Simulation summary

Formula; Space group; Functional; Calculated band-gap energy [eV]
BiIrSe; Pca21; evGW0; 0.9
tetragonal ZrIn₂; I4₁/amd; r²SCAN; 0.0
Cs2AgTaTe4; Fddd; GGA-PBE; 1.2
trigonal Lu₂H₂TeSe; P3m1; vdW-DF-cx; 1.5